Simulation summary

r2SCAN gives Ni$_9$Zn$_2$Sb (P4/mmm) a states at Fermi level with spin-orbit coupling of 0.57 per eV per atom. r2SCAN gives YBi$_2$SbO$_8$ (Cmmm) a states at Fermi level with spin-orbit coupling of 0.16 per eV per atom.